## karelianite (V2O3)
PBEsol+SOC results
density of states within about 0.4 eV of the Fermi level: 0.782 states/eV per atom
largest spin moment on one atom: 1.147 μB
largest orbital moment on one atom, in size: 0.029 μB
lab value: ordered moment = 1.2 μB (for V)

## Cu3Se2 (R32, No. 155)
r²SCAN+SOC results
density of states within about 0.4 eV of the Fermi level: 0.665 states/eV per atom